First-principles data

| crystal | system | functional | total intrinsic atomic orbital charge on the outer waters [e] |
|---|---|---|---|
| [Cu(C6H6NO6)(H2O)2]- (solvent: water) | octahedral, doublet, ligand bound by 1 amine N and 3 carboxyl O; ligand, in any protonation state: nitrilotriacetate | ωB97M-V/SMD//B3LYP-D4 with 12 explicit outer waters | -0.25 |